First-principles data

monoclinic HfO2, substitutional silicon impurity at the hafnium site paired with the hafnium vacancy, defect charge -3, electron spin 1/2, point symmetry ~C1 by PBEsol on HSE06 geometries -> net spin on all the Hf atoms -0.02 electrons, net spin on all the O atoms 1.02 electrons, net spin on all the Si atoms 0.00 electrons